{"compound": "solid LaCl₃", "space_group": "P63/m", "system": "etch reaction LaCl3(s) + 3 CH3COOH(g) → La(CH3COO)3(g) + 3 HCl(g)", "method": "ωB97M-V//r²SCAN+rVV10", "remark": "only r2SCAN+rVV10 has a lab check's verdict", "overall reaction energy per atom removed [eV]": 3.26}
{"compound": "solid AlF₃", "space_group": "R-3c", "system": "etch reaction AlF3(s) + 2 Hacnac(g) → AlF(acnac)2(g) + 2 HF(g) (acnac = 4-iminopent-2-en-2-olate)", "method": "r²SCAN+rVV10", "overall reaction energy per atom removed [eV]": 2.53}
{"compound": "fluorinated monoclinic ZrO2(-111), with 18.0 F per nm²", "system": "reaction Zr* + 4 F* + 4 HNMe2(g) → Zr vacancy + Zr(NMe2)4(g) + 4 HF(g) at a top Zr atom (originally bonded to 6 F; already out on the surface, 6.4 Å from its lattice site), in a rebuilt form of the surface, 1.33 nm² cell", "method": "rev-vdW-DF2//r²SCAN+rVV10", "remark": "r2SCAN+rVV10 missed its lab check on which materials etch; the surface has many rebuilt forms, and lower ones may exist; the surface is metastable, as it has a lower form", "overall reaction energy per atom removed [eV]": 6.72}
{"compound": "hexacoordinate site on the (100) face of ScF₃", "system": "reaction Sc* + 3 F* + 3 H(Me2amd)(g) → Sc vacancy + Sc(Me2amd)3(g) + 3 HF(g) (Me2amd = N,N'-dimethylacetamidinate) at a top Sc atom (originally bonded to 6 F), 1.62 nm^2 surface supercell", "method": "rev-vdW-DF2//r²SCAN+rVV10", "remark": "r2SCAN+rVV10 missed its lab check on which materials etch; includes a rearrangement of the surface; the vacancy's form may be peculiar to r2SCAN+rVV10", "overall reaction energy per atom removed [eV]": 5.51}
{"compound": "ZrF₄ (amorphous)", "system": "reaction Zr* + 4 F* + PMe3(g) → Zr vacancy + ZrF4(PMe3)(g) at a top Zr atom (originally bonded to 6 F), 1.39 nm^2 surface supercell", "method": "r²SCAN+rVV10", "remark": "not checked against measurements; one site of one small amorphous model", "overall reaction energy per atom removed [eV]": 2.06}
{"compound": "GaF₃(01-12) at its fivefold site", "system": "reaction Ga* + 3 F* + 3 Hdmae(g) → Ga vacancy + Ga(dmae)3(g) + 3 HF(g) (dmae = 2-dimethylaminoethoxide) at a top Ga atom (originally bonded to 5 F), 2.01 nm^2 surface supercell", "method": "HSE06-D3(BJ)//r²SCAN+rVV10", "remark": "r2SCAN+rVV10 missed its lab check on which materials etch", "overall reaction energy per atom removed [eV]": 3.56}
{"compound": "CdF₂(111)", "system": "reaction Cd* + 2 F* + SiI4(g) → Cd vacancy + CdFI(g) + SiFI3(g) at a top Cd atom (originally bonded to 7 F), 1.50 nm^2 surface supercell", "method": "RPBE//r²SCAN+rVV10", "remark": "r2SCAN+rVV10 missed its lab check on which materials etch", "overall reaction energy per atom removed [eV]": 0.74}
{"compound": "solid Y₂O₃", "space_group": "Ia-3", "system": "etch reaction 1/2 Y2O3(s) + 3 HCl(g) + 2 pyridine(g) → YCl3(py)2(g) + 1.5 H2O(g) (py = pyridine)", "method": "r²SCAN+rVV10", "overall reaction energy per atom removed [eV]": -1.66}
{"compound": "solid SnF₄", "space_group": "I4/mmm", "system": "etch reaction SnF4(s) + 2 CO(g) → SnF4(CO)2(g)", "method": "rev-vdW-DF2//r²SCAN+rVV10", "remark": "only r2SCAN+rVV10 has a lab check's verdict", "overall reaction energy per atom removed [eV]": 1.03}
{"compound": "HfF4(100)", "system": "reaction Hf* + 4 F* + 3 Hacnac(g) → Hf vacancy + HfF(acnac)3(g) + 3 HF(g) (acnac = 4-iminopent-2-en-2-olate) at a top Hf atom (originally bonded to 6 F), 1.52 nm² cell", "method": "r²SCAN+rVV10", "remark": "this method missed its lab check on which materials etch", "overall reaction energy per atom removed [eV]": 3.91}
{"compound": "solid ZnF₂", "space_group": "P42/mnm", "system": "etch reaction ZnF2(s) + en(g) → ZnF2(en)(g) (en = ethylenediamine)", "method": "rev-vdW-DF2//r²SCAN+rVV10", "remark": "only r2SCAN+rVV10 has a lab check's verdict", "overall reaction energy per atom removed [eV]": 0.71}
{"compound": "solid MgCl₂", "space_group": "R-3m", "system": "etch reaction MgCl2(s) + CH3SH(g) → MgCl(SCH3)(g) + HCl(g)", "method": "RPBE//r²SCAN+rVV10", "remark": "only r2SCAN+rVV10 has a lab check's verdict", "overall reaction energy per atom removed [eV]": 2.36}
{"compound": "solid NiF₂", "space_group": "P42/mnm", "system": "etch reaction NiF2(s) + 2 H2(g) → NiH2(g) + 2 HF(g)", "method": "RPBE//r²SCAN+rVV10", "remark": "only r2SCAN+rVV10 has a lab check's verdict; another spin state is close in energy", "overall reaction energy per atom removed [eV]": 3.28}